Calculated properties

We ran GGA-PBE on AgCuO4 (space group Imma) (+2% uniaxial strain along [010]) and found that its first-shell O bond distance (max.) is 2.080 Å and its ⟨ε⊥⟩ is -0.419 %.
When NdOBr (space group Cmme) is calculated with GGA-PBEsol, the first-shell O bond distance (max.) is 2.311 Å.
When NbTi3O8 (space group Pmm2) (+1.5% biaxial strain in the (100) plane) is calculated with r²SCAN, the first-shell O bond distance (max.) is 2.070 Å and the strain component in the direction normal to (100) is -1.070 %.
When lanthanum lutetium oxide (space group P3m1) (+1.6% uniaxial strain along [0001], other dimensions held) is calculated with GGA-PBE, the first-shell O bond distance (max.) is 3.146 Å.
We ran GGA-PBEsol on Hf2ZrTiO8 (space group Pmm2) (at 4.5 GPa) and found that its first-shell O bond distance (max.) is 2.565 Å and its change in cell volume is -2.387 %.
When Pb2SbVO6 (space group Pmm2) (-0.5% uniaxial strain along [010]) is calculated with GGA-PBEsol, the first-shell O bond distance (max.) is 2.100 Å and the ⟨ε⊥⟩ is 0.150 %.
We ran GGA-PBE on MgZn2O3 (space group Cm) (+2% biaxial strain in the (010) plane) and found that its first-shell O bond distance (max.) is 2.038 Å and its strain component in the direction normal to (010) is -1.894 %.
When W2MoO9 (space group Cmmm) (-1.5% uniaxial strain along [001]) is calculated with GGA-PBE, the first-shell O bond distance (max.) is 1.920 Å and the ⟨ε⊥⟩ is 0.107 %.